First-principles data

We ran rSCAN on the tantalum niobium vanadium nitride Ta$_{4}$NbVN$_{6}$ (P$\bar{6}$) (remark: doubtful: it includes the strain energy of another functional's geometry) and found that its ΔE$_{mix}$ vs. P$\bar{6}$ Ta$_{2}$VN$_{3}$ and P$\bar{6}$ Ta$_{2}$NbN$_{3}$ is 1.033 meV/atom.